Calculated properties

[LC-ωPBE-D3(BJ)/SMD//B3LYP-D4] aqueous Ta-O scission with H₃PO₄ as the etching species (TaO(OH)₂-OTaO(OH)₂ cluster for Ta₂O₅), 1 M etchant, 3 more waters treated explicitly, bond from the metal to the incoming group forms first (remark: this method missed its lab check; includes the metal's uptake of water; the metal may hold too few waters; forms with a further bridge, which can be much lower, were left out): Gibbs energy of the first intermediate relative to the separated reactants (with the bond whole and a new group other than water on the metal, 25 °C) = -129.5 kJ/mol, Gibbs energy of the second transition state relative to the separated reactants (H transfer, 25 °C) = -99.5 kJ/mol
[ωB97M-V/SMD//B3LYP-D4 with 12 explicit outer waters and a learned potential's vibrations] aqueous conversion of [Bi(H3SiO4)(OH)(H2O)5]⁺ (pentagonal bipyramidal, singlet, ligand bound by 1 O, protonated at O ×3) to [Bi(H3SiO4)(OH)(H2O)4]⁺ (pentagonal pyramidal, singlet, ligand bound by 1 O, protonated at O ×3), balanced by liquid water; ligand, in any protonation state: silicate (remark: not checked against measurements; unsure by about 10 kJ/mol): standard Gibbs energy change at 25 °C = 13.0 kJ/mol
[r2SCAN] Re_i in amorphous Ti₄₇N₃₃O₂₀, atom relaxed after insertion at the largest voids, unweighted mean over sites (remark: a learned potential made the glass): Bader charge of Re (at rest) = -0.31 e, Bader volume of Re (at rest) = 20.7 Å³, magnetic moment of Re (at rest) = 0 μB, distance from Re to its nearest atom (at rest) = 2.04 Å
[dielectric-dependent r2SCAN hybrid on r2SCAN geometries] GaP (F-43m, #216), As substituting for Ga at the P core of the Lomer edge dislocation, Burgers vector 1/2⟨110⟩, line along ⟨110⟩, glide plane (001), core structure: 5/7 ring, one defect per 15.4 Å of line (remark: the same calculation in r2SCAN missed its lab check in Si; may be much too strong, as the cell's other dislocations add to the shear; the crystal between the cell's cores is strongly sheared): binding energy to the dislocation (positive if they attract, Fermi level at mid-gap, charge 0 at the core and +1 in the bulk) = 1.19 eV
[r2SCAN on HSE06 geometries] rutile SnO₂ (P4₂/mnm, #136), antimony atom occupying a tin lattice site complexed with an indium atom occupying a tin lattice site, charge +1, spin 1/2, about Cs symmetry, nucleus: Sn with 6 O at 2.05 to 2.08 Å, 4.77 Å from the atom with the most spin, mean of 2 alike: net spin on the atom (in its Voronoi cell) = -0.001 electrons
[r2SCAN ΔSCF on r2SCAN+rVV10 geometries] F-terminated Si(100)-(2×1) (one F per dimer atom), N atom (in H8NSi3; bonded to 3 Si) of reacted trisilylamine (split into FH8NSi3 (with F from the slab, with no bond to the surface) and H (on Si)), adsorbed at a surface density of 0.85 × 10¹⁴ per cm² (remark: not checked against measurements; other products may be lower): core-level N 1s binding-energy shift (relative to N bonded to 3 Si in gaseous SiH3(NSi2H6)) = -0.18 eV, initial-state part of the N 1s shift (relative to N bonded to 3 Si in gaseous SiH3(NSi2H6)) = 0.99 eV, final-state (screening) part of the N 1s shift (relative to N bonded to 3 Si in gaseous SiH3(NSi2H6)) = -1.17 eV
[r2SCAN ΔSCF] hexagonal La₂O₃, nitrogen atom occupying an oxygen lattice site complexed with an aluminum atom occupying a lanthanum lattice site, charge -1, on the O site with 4 La at 2.37 to 2.45 Å, atom: O with 1 Al at 1.82 Å and 3 La at 2.52 to 2.61 Å, 1.8 Å from the defect (remark: such values missed their lab check): core-level O 1s binding-energy shift (relative to the same site in the perfect crystal) = 0.18 eV, core-level O 1s binding-energy shift (relative to the mean over O's sites in the perfect crystal) = 0.31 eV, initial-state part of the O 1s shift (relative to the same site in the perfect crystal) = -0.08 eV, final-state (screening) part of the O 1s shift (relative to the same site in the perfect crystal) = 0.26 eV
[HSE06 at r2SCAN's lattice] alpha-GaN, fluorine interstitial defect complexed with a calcium atom occupying a gallium lattice site, C1 geometry, q = -1: bond length F-Ga (the shortest at the defect) = 2.011 Å
[r2SCAN on HSE06 geometries] diamond (C), hydrogen interstitial defect complexed with a substitutional magnesium dopant, defect charge +1, total spin 1, approximate point group C3v: net spin on all the C atoms = 1.87 electrons, net spin on all the H atoms = 0.04 electrons, net spin on all the Mg atoms = 0.10 electrons
[PBE0-D3(BJ)//ωB97X-D3(BJ)] gaseous MnCp(CO)(PF3)⁺, quartet, cation of: carbonyl(cyclopentadienyl)(trifluorophosphine)manganese (remark: a ground state's spin is unsure): electronic energy of the sextet relative to the quartet = 0.17 eV
[PBEsol ΔSCF on r2SCAN geometries] zircon (ZrSiO₄), yttrium atom occupying a zirconium lattice site complexed with a phosphorus atom occupying a silicon lattice site, charge 0, atom: O with 1 P at 1.53 Å, 1 Zr at 2.23 Å and 1 Y at 2.44 Å, 1.5 Å from the defect (remark: such values missed their lab check): core-level O 1s binding-energy shift (relative to the perfect crystal) = 0.85 eV
[RPBE + defect scattering theory] Al8Mo3 (C2/m), off-center Cl on Al's site, the 4i Al site whose nearest neighbor is Al at 2.65 Å, cell with β = 101° (remark: not checked against measurements; only the initial slope, as a whole at.% may add far less; may not be converged with the cell's size): residual resistivity in the dilute limit (averaged over directions) = 13400 μΩ cm per at.%
[HSE06] GeO₂/Ge(001) (model 2), O atom (bonded to 2 Ge at 1.73 to 1.78 Å with an angle of 125°; 3.7 Å from the defect's centre; 1.7 Å into the amorphous GeO2 from the interface) at a Ge dangling bond (backed by three Ge) (charge -1; 0.3 Å into the amorphous GeO2 from the interface) in a stack (remark: one small model of the interface): intrinsic-atomic-orbital (IAO) charge of O (ground state) = -0.83 e
[DLPNO-CCSD(T)/CBS//B3LYP-D4 plus ωB97M-V/SMD solvation] aqueous cleavage of the Si-Sb bond of SiF3-SbH2 (a cluster model of antimony-doped silicon) by F⁻, 3 additional explicit H₂O, etchant at 1 mol L⁻¹, associative reaction path (remark: this method missed its lab check; the change with temperature is unreliable; rough, as its top isn't a saddle): log10 of the Eyring rate per bond in s⁻¹ (80 °C, 1 mol/L of etchant) = 5.9
[PBEsol] lone Sb ad-atom on Rh(100) (remark: not checked against measurements): adsorption energy from the free atom (negative if bound) = -5.714 eV
[r2SCAN] Si₃Ge (P-4m2) doped with magnesium to 7.5×10²⁰ cm⁻³ (2.08% of the silicon sites), ordered alloy, periodic array of neutral dopants, site beside 2 Si and 2 Ge, at the undoped r2SCAN lattice, a competing form, moved to the site beside 4 Si, site symmetry -42m (remark: not checked against measurements): energy relative to the preferred form with site symmetry mm2 = 0.39 eV, mean nearest-neighbor distance of Mg = 2.546 Å, displacement of Mg from the lattice site = 0.00 Å, magnetic moment per dopant = 1.26 μB
[rev-vdW-DF2] solid Pd(C11H5F6N2)(acac) (C11H5F6N2 has SMILES FC(F)(F)c1cc(C(F)(F)F)c(-c2ccccn2)[n-]1), P-1 molecular crystal with 2 formula units in the primitive unit cell (remark: this method missed its lab check on differences between like compounds; probably too high, as the crystal has no thermal expansion or disorder): sublimation entropy at 298 K and 1 bar = 247 J/(mol K)
[HSE06 on r2SCAN+rVV10 geometries] Pca2₁ HfO₂ with 3.12% Be on cation sites, compensated by vacancies on 1.56% of O sites, εxx = εyy = 0% referred to the polar phase's (111) plane, this phase's own lowest-energy orientation, one SQS realization, Hf₃₁BeO₆₃ (remark: not checked against measurements): calculated band gap (counting any defect levels) = 5.4 eV
[HSE06] monoclinic HfO₂ (P2₁/c, #14), nitrogen atom occupying an oxygen lattice site complexed with a lanthanum atom occupying a hafnium lattice site, charge -1, spin 1/2, on the O site with 4 Hf at a mean 2.20 Å, about C1 symmetry, nucleus: N with 3 Hf at 2.17 to 2.24 Å and 1 La at 2.42 Å, part of the defect and with the most spin (remark: this charge is never the stable one): principal ¹⁴N hyperfine value (smallest in size) = -16.8 MHz, principal ¹⁴N hyperfine value (middle in size) = -17.4 MHz, principal ¹⁴N hyperfine value (largest in size) = 93.2 MHz, core-polarization part of the isotropic ¹⁴N hyperfine coupling = -37.4 MHz
[r2SCAN] Si_Ga near the Si₃N₄/Al₀.₂₅Ga₀.₇₅N polar-face interfaces, 1.5 Å into the Al0.25Ga0.75N from interface 2, the N face, (000-1), of Al0.25Ga0.75N against Si3N4, at a site bonded to 4 N, Fermi level at the VBM of Al0.25Ga0.75N, against Si and α-Ga (remark: one site in one model; not checked against measurements): formation energy (charge +1) = -3.13 eV
[r2SCAN with HSE06 band edges] Ga3AlP4 (P-43m), interstitial Ag, an ordered alloy, in the growth that favours it most, with chemical potentials relative to the elements of 0 eV for Ag (remark: a lower state may be missing; the defect may not keep this charge in a larger cell; not checked against measurements): formation energy with Fermi level at valence band top (charge +2) = 2.33 eV
[r2SCAN] amorphous indium gallium oxide with an atomic In:Ga ratio of 2:1, O atom (of a hydroxyl; neighbours In at 2.09 Å (which has 5 O), In at 2.12 Å (6 O); H at 0.981 Å; 0.98 Å from the defect) at an O vacancy holding two H (charge +2; as one H on metal and a hydroxyl; the missing O was bonded to 2 In and 2 Ga; nearest metals Ga at 1.9 Å, In at 2.2 Å, In at 2.3 Å, Ga at 3.3 Å and Ga at 3.5 Å) (remark: not checked against measurements; a learned potential made the glass; without the cell's charged background, about 0.2 eV higher per unit of positive charge; with the core hole its sign may differ): initial-state O 1s binding-energy shift (relative to its element's mean in the defect-free film) = 0.77 eV, initial-state O 1s binding-energy shift (relative to the same atom without the defect) = 0.88 eV
[RPBE on r2SCAN geometries] HfB2 (P6/mmm), dissolved V, rich limits set by the pure elements or spontaneous vacancies, ignoring other compounds (remark: the same calculation in r2SCAN missed its lab check; may not be converged with the cell's size; this route is in doubt): equilibrium activation energy of diffusion by Hf vacancies, from its most stable site (Hf-rich) = 9.80 eV, equilibrium activation energy of diffusion by Hf vacancies, from its most stable site (B-rich) = 6.86 eV
[harmonic transition-state theory on RPBE//rev-vdW-DF2] HCOOH* dissociating to HCOO* + H* on Ru(0001) at 1.3 chd/nm², 1.59 nm² cell, chd: 1,3-cyclohexadiene (remark: the search may have missed a lower arrangement of the layer; any barrier to entering the layer is left out): log10 of the reaction probability per collision from the gas (300 °C, if the layer doesn't block it) = -4.6